First-principles data

hydroxylated α-cristobalite SiO2(101) (single silanols, 4.9 OH/nm²), band of the antisymmetric N-C stretch of CH3 bonded to N (mixed with the rock of CH3 bonded to N; the higher in wavenumber of 2 such; one mode per cell) at the reacting site after the step O-H* + HfCp(NMe2)3 → O-Hf(C5H5)(NMe2)2* + HNMe2, slab model with a cell area of 1.6 nm² by r2SCAN+rVV10 (remark: the product may have lower forms) → avg. bond length (stretching bonds) 1.450 Å, bond-parallel Cartesian force constant k_∥ between the two bonded atoms 20.2 eV/Å², proportion of the band due to the named motion 50 %